First-principles data

Mg5HgSTe2Se3 (space group Cm, #8), +2.4% biaxial strain in the (100) plane, other dimensions held by DFT (PBEsol) -> nearest-neighbor distance averaged over all atoms 2.623 angstrom, minimum first-shell coordination distance d_min of S 2.527 angstrom, longest center-to-vertex distance in the S coordination polyhedron 2.566 angstrom
La2CdSnO6 (space group P21/c, #14), +2.4% shear strain between [100] and [010] by DFT (PBEsol) -> nearest-neighbor distance averaged over all atoms 2.146 angstrom, minimum first-shell coordination distance d_min of Cd 2.180 angstrom, longest center-to-vertex distance in the Cd coordination polyhedron 2.406 angstrom
Tl3AsS3 (space group R3m, #160), +4.5% shear strain between [0001] and [11-20] by DFT (PBEsol) -> nearest-neighbor distance averaged over all atoms 2.581 angstrom, minimum first-shell coordination distance d_min of S 2.269 angstrom, longest center-to-vertex distance in the S coordination polyhedron 2.270 angstrom
Y4O4SeTe (space group C2/m, #12), on the lattice of Sb4O4SeTe by PBE+D3(BJ) -> nearest-neighbor distance averaged over all atoms 2.409 angstrom, average distance from the Y site to the atoms in its nearest-neighbour shell 2.206 angstrom
TaMo2ReS8 (space group Pmm2, #25), +2% biaxial strain in the (010) plane, other dimensions held by PBE+D3(BJ) -> nearest-neighbor distance averaged over all atoms 2.414 angstrom, minimum first-shell coordination distance d_min of S 2.401 angstrom, longest center-to-vertex distance in the S coordination polyhedron 2.461 angstrom
Ta3Mo2C5 (space group Immm), +2% biaxial strain in the (100) plane, other dimensions held by DFT (PBE) -> nearest-neighbor distance averaged over all atoms 2.234 angstrom, minimum first-shell coordination distance d_min of Ta 2.228 angstrom, longest center-to-vertex distance in the Ta coordination polyhedron 2.263 angstrom
KNaPdH4 (space group I-4m2), on the lattice of NaAgPdH4 by DFT (PBE) -> nearest-neighbor distance averaged over all atoms 1.854 angstrom, average of the 8 shortest interatomic distances from the K site 2.394 angstrom
fluorite-type NiSi2, +3% biaxial strain in the (001) plane, other dimensions held by DFT (PBE) -> nearest-neighbor distance averaged over all atoms 2.404 angstrom, minimum first-shell coordination distance d_min of Si 2.404 angstrom, longest center-to-vertex distance in the Si coordination polyhedron 2.404 angstrom
InAlN2 (space group P3m1, #156), on the lattice of GaAlN2 by DFT (PBE) -> nearest-neighbor distance averaged over all atoms 1.866 angstrom, average of the 4 shortest interatomic distances from the In site 2.028 angstrom
YPO4 (space group I41/amd), on the lattice of YAsO4 by r2SCAN meta-GGA -> nearest-neighbor distance averaged over all atoms 1.700 angstrom, average of the 4 shortest interatomic distances from the P site 1.559 angstrom
GaNbTe2Se2, sheet by DFT (PBE) -> nearest-neighbor distance averaged over all atoms 2.624 angstrom, out-of-plane distance between the outermost atoms 3.321 angstrom, lattice constant a 3.603 angstrom, average distance from the Te site to the atoms in its nearest-neighbour shell 2.844 angstrom
AlBNP (space group P3m1, #156), on the lattice of GaBNP by r2SCAN+rVV10 -> nearest-neighbor distance averaged over all atoms 2.031 angstrom, average of the 9 shortest interatomic distances from the Al site 2.603 angstrom
NdLaBr4, sheet, +1.5% biaxial strain in its plane by DFT (PBEsol) -> nearest-neighbor distance averaged over all atoms 3.124 angstrom, out-of-plane distance between the outermost atoms 3.393 angstrom, minimum first-shell coordination distance d_min of Br 3.123 angstrom, longest center-to-vertex distance in the Br coordination polyhedron 3.731 angstrom
h-BN, -2.25% biaxial strain in the (0001) plane, other dimensions held by rev-vdW-DF2 -> nearest-neighbor distance averaged over all atoms 1.417 angstrom, minimum first-shell coordination distance d_min of B 1.417 angstrom, longest center-to-vertex distance in the B coordination polyhedron 1.417 angstrom
FeCoNi (space group Amm2, #38), +3% biaxial strain in the (001) plane, other dimensions held by DFT (PBEsol) -> nearest-neighbor distance averaged over all atoms 2.480 angstrom, minimum first-shell coordination distance d_min of Ni 2.471 angstrom, longest center-to-vertex distance in the Ni coordination polyhedron 2.539 angstrom
AlNbO4 (space group P-4m2, #115), on the lattice of TiNbO4 by DFT (PBEsol) -> nearest-neighbor distance averaged over all atoms 1.925 angstrom, average of the 4 shortest interatomic distances from the Al site 1.928 angstrom